## RuMg2Er2 in No. 139, (103) slab, outermost layer half a layer of Ru, subsurface Er
r²SCAN results
tensile surface stress τ averaged over in-plane directions: 0.3 N/m

## La2Si3O9 in No. 12, (11-2) slab, outermost layer O, subsurface O and 2 O, from the bulk band edges
r²SCAN results
ionization potential (IP): 7.24 eV

## R-phase Al30Mg23, (0001) slab, outermost layer Mg, subsurface 3 Al
r²SCAN results
vacuum work function: 3.79 eV

## ordered Ge0.75Si0.25O2 in No. 154, O vacancy, 6c lattice site at (0.19, 0.55, 0.92) in reduced coordinates
DD-RSH-CAM results
remark: further charges may be stable
transition level ε(+2/0) measured from the VBM: 4.05 eV
transition level ε(+2/0) measured down from the CBM: 5.03 eV
transition level ε(0/−1) measured from the VBM: 7.88 eV
transition level ε(0/−1) measured down from the CBM: 1.20 eV
transition level ε(−1/−2) measured from the VBM: 8.22 eV
transition level ε(−1/−2) measured down from the CBM: 0.86 eV

## TaBaF7 in No. 205, (100) slab, outermost layer F, subsurface F, F (out of TaF), F, Ta (out of TaF) and F
r²SCAN results
specific surface energy: 0.46 J m-2

## LaCF in No. 12, (100) slab, outermost layer F, subsurface La
r²SCAN results
vacuum work function: 2.35 eV

## AlYF6 in No. 225, antisite Al on the Y sublattice
r2SCAN with HSE06 band edges results
remark: further charges may be stable
ZPL (e⁻ capture at q = +1): 6.80 eV
Franck–Condon shift for electron capture at charge +1: 3.16 eV
mean phonon energy Eph for capture of an electron by the +1 charge state: 53 meV
lower bound on the electron–phonon coupling strength (Huang–Rhys S) for electron capture at defect charge +1: 59.8
configuration-coordinate crossing-point barrier for electron capture by the +1 charge state: 1.05 eV
photoluminescence peak energy for radiative recombination of a conduction-band electron with the defect in charge state +1: 3.64 eV

## α-Si3N4 in P31c, interstitial O, in the growth that favours it most
r2SCAN with HSE06 band edges results
defect formation energy E^f for a mid-gap Fermi level: 4.58 eV